Q: What does r2SCAN+rVV10 give for a surface Si atom (bonded to 4 N; 0.2 Å below the adsorbate-free surface's top heavy atom) beside reacted CF4 (split into CF2 (on N) and 2 × F (on Si)) on bare β-Si3N4(0001) (coverage 0.67 per nm²) (remark: the surface is metastable, as it has a lower form; other products may be lower)?
A: The shortest Si–N bond is 1.67 Å and the length of the longest silicon–nitrogen bond is 1.83 Å.

Q: What does harmonic transition-state theory on rev-vdW-DF2 give for decomposition of SiH3N(CH3)2* to N(CH3)2* + SiH3* on t-WSi2(112) with Si termination and a precoverage of 9.6 CO/nm² (1.24 nm² cell) (remark: this method missed its lab check on clean surfaces' barriers; the layer has a lower arrangement that the search missed; the surface itself rearranges; counts from the reactant's rearranged layer; the top may be too high, as its layer is in a higher form than the reactant's; the search may have missed a lower arrangement of the layer; may include a further rebuilding of the surface; the layer is metastable; may be too fast, as any rise to the separated fragments isn't counted)?
A: The base-10 logarithm of the reaction probability per incident gas molecule at 300 °C, if not blocked by the layer is -13.4.

Q: What does HSE06 give for the C–La complex (C_Al–La_Al) in alpha-Al2O3 (R-3c, no. 167) (charge 0, spin 1/2, about C1 symmetry, nucleus: O with 1 C at 1.34 Å and 2 Al at 1.90 to 2.05 Å, 1.34 Å from the atom with the most spin)?
A: The isotropic ¹⁷O HFCC is -36.2 MHz, the anisotropic ¹⁷O hyperfine coupling constant b (A∥ = a + 2b) is -13.5 MHz, the ¹⁷O NQCC is -8.07 MHz, the quadrupolar asymmetry parameter η_Q is 0.60, the Voronoi atomic spin population ρ is 0.069 electrons and the net s-electron spin within the atom's projector augmented-wave sphere is 0.004 electrons.

Task: estimate the RPBE ΔSCF on r2SCAN+rVV10 geometries result for an O atom (bonded to C; O-C 1.16 Å; one of 3 alike) of intact adsorbed Ni(CO)4 on Cu(111) (clean surface) (coverage 1.14 per nm²) (remark: not checked against measurements).
Answer: BE(O 1s) + Φ(adsorbate-free surface) − BE(O 1s, O bonded to C in Ni(CO)4 gas) -3.66 eV